Q: What does r2SCAN on r2SCAN+rVV10 geometries give for a surface Ta atom (bonded to 5 N, and to 2 F and W of the adsorbate; level with the adsorbate-free surface's top heavy atom) beside intact adsorbed WF6 on clean, distorted cubic TaN(100) surface (adsorbed at a surface density of 0.65 × 10¹⁴ per cm²) (remark: the thin slab distorts; the surface is metastable, as it has a lower form; a lower magnetic state wasn't used; a bond of the surface opens)?
A: The Ta Bader charge (ground state) is 2.14 e and the Bader atomic charge q(Ta) in the core-hole final state, hole charge counted is 1.73 e.

Task: estimate the r2SCAN on r2SCAN+rVV10 geometries result for a Ta atom (bonded to 5 Cl, and to O of the surface) of intact adsorbed TaCl5 on β-Si3N4(0001) surface with 6.0 OH and 6.0 NH groups per nm² (adsorbed at a surface density of 0.67 × 10¹⁴ per cm²) (remark: the surface is metastable, as it has a lower form; a bond of the surface opens).
Answer: Ta Bader charge (ground state) 2.63 e